Computed values

PBEsol run on Nb4MoCN4 (P3m1), neutral Nb vacancy (site 4 of 4), 40-atom cell finished: electronic density of states near the Fermi level (within about 0.4 eV) = 0.288 states/eV per atom
TPSS run on D019 Ni₃In finished: electronic density of states near the Fermi level (within about 0.4 eV) = 1.051 states/eV per atom, spin polarisation near the Fermi level = -25.81 %, max. atomic spin moment m_s = 0.213 μ_B
r²SCAN run on Zr₃Nb₂N₅(100) slab (C2/m), 13.8 Å film finished: surface energy per unit area = 2.55 J/m²
PBEsol run on CoAgAl₂ (I4̄m2), substitutional Cu impurity at the Co site, 1 in 9 finished: ΔE_sub = 0.19 eV
OFR2 run on CaYPd₅Ge₂ (P4/mmm), substitutional Al impurity at the Ge site, 1 in 8 finished: electronic density of states near the Fermi level (within about 0.4 eV) = 0.483 states/eV per atom
HSE06 run on BaAg₂Bi₂(100) slab (P4/nmm), 7.4 Å film finished: work function = 4.09 eV
WC run on HfGe(001) slab (Fm3̄m), 5.4 Å film finished: electronic density of states near the Fermi level (within about 0.2 eV) = 0.376 states/eV per atom
HSE06 run on Mg₄Rh₂AuCu (R3̄m), substitutional Sn impurity at the Mg site (14-fold site), 1 in 16 finished: electronic density of states near the Fermi level (within about 0.4 eV) = 0.331 states/eV per atom